r2SCAN+rVV10 gives wurtzite AlN alloyed with Zn and W at 12.5% and 4.17% of the cation sites, respectively (zero pressure, one Al40Zn6W2N48 SQS) a cell volume divided by the number of cation sites of 21.42 Å³, an axial ratio c/a of 1.596 and an average internal parameter u of 0.3828. r2SCAN+rVV10 predicts that ZrO2 (polar orthorhombic, No. 29) doped with La and Nb on 6.25% and 6.25% of the cation sites respectively (stress-free, single Zr28La2Nb2O64 special quasirandom structure, lowest-barrier path found without constraints for polarization reversal in 32 formula units) has a saddle-point volume per cation site of 34.64 Å³ and a calculated bandgap (at the transition state) of 3.7 eV. r2SCAN+rVV10 predicts that Pca2₁ Hf0.5Zr0.5O2 with 6.25% Gd on cation sites, compensated by vacancies on 1.56% of O sites ((111) epitaxial film, +2% biaxial strain, alloy modeled by one Hf15Zr15Gd2O63 SQS) has a cell volume divided by the number of cation sites of 34.69 Å³, an average polar distortion amplitude per anion, measured from the fluorite positions of 0.251 Å and an average in-plane normal stress, (σ1 + σ2)/2, tension positive of 6.3 GPa. r2SCAN+rVV10 gives manganese-doped ZrO2, antipolar orthorhombic phase (Pbca), 9.38% of cation sites doped, 4.69% of oxygen sites vacant as compensation (zero pressure, one Zr29Mn3O61 SQS) a cell volume divided by the number of cation sites of 33.70 Å³ and a total spin magnetic moment per cell, from a ferromagnetic starting configuration of 15 Bohr magnetons. r2SCAN+rVV10 predicts that wurtzite GaN with Sc on 25% of the cation sites ((0001) film at +2% biaxial strain, one quasi-random Ga36Sc12N48 cell) has a cell volume divided by the number of cation sites of 24.50 Å³, an axial ratio c/a of 1.529, an average internal parameter u of 0.3919 and an average in-plane normal stress, (σ1 + σ2)/2, tension positive of 6.3 GPa. r2SCAN+rVV10 gives layered hexagonal (held flat) Al0.75Sc0.25N with Mg on 2.08% of the cation sites and O on 2.08% of the anion sites (stress-free, one quasi-random Al35Sc12MgN47O cell) a cell volume divided by the number of cation sites of 21.25 Å³ and an axial ratio c/a of 1.252. r2SCAN+rVV10 gives a rocksalt (RS) Al0.67Sc0.33N supercell with substitutional doping of 4.17 Ca per 100 cations and 4.17 O per 100 anions (zero pressure, one Al30Sc16Ca2N46O2 SQS) a cell volume divided by the number of cation sites of 19.20 Å³. r2SCAN+rVV10 predicts that polar orthorhombic (Pca21) HfO2 with Ti on 6.25% of the cation sites ((111) film at +3% biaxial strain, one quasi-random Hf30Ti2O64 cell) has a cell volume divided by the number of cation sites of 34.05 Å³, an average polar distortion amplitude per anion, measured from the fluorite positions of 0.216 Å and an average in-plane normal stress, (σ1 + σ2)/2, tension positive of 7.4 GPa. r2SCAN+rVV10 predicts that antipolar orthorhombic (Pbca) Hf0.5Zr0.5O2 with Al on 6.25% of the cation sites and compensating vacancies on 1.56% of the O sites (clamped to the polar phase's (001) plane at -2% biaxial strain, in its own lowest orientation, one quasi-random Hf15Zr15Al2O63 cell) has a cell volume divided by the number of cation sites of 32.96 Å³ and an average in-plane normal stress, (σ1 + σ2)/2, tension positive of 0.2 GPa. r2SCAN+rVV10 predicts that (Ca, Ta) co-doped layered hexagonal GaN with 25% Ca and 12.5% Ta on the cation sites, layers held flat (zero pressure, one Ga30Ca12Ta6N48 SQS) has a cell volume divided by the number of cation sites of 25.01 Å³ and an axial ratio c/a of 1.292. r2SCAN+rVV10 gives polar orthorhombic (Pca21) Hf0.5Zr0.5O2 ((001) film at +1% biaxial strain, one quasi-random Hf16Zr16O64 cell, lowest unconstrained path found for polarization reversal in 32 formula units) (remark: the saddle is unconfirmed) a saddle-point volume per cation site of 34.40 Å³ and a calculated bandgap (at the transition state) of 4.7 eV. r2SCAN+rVV10 gives Pca2₁ Hf0.5Zr0.5O2 with 6.25% Ga on cation sites, compensated by vacancies on 1.56% of O sites (Hf15Zr15Ga2O63 SQS supercell, one configuration, matched to the polar phase's (001) plane at -2% biaxial strain, own lowest-energy orientation) a cell volume divided by the number of cation sites of 33.30 Å³ and an average in-plane normal stress, (σ1 + σ2)/2, tension positive of -0.6 GPa.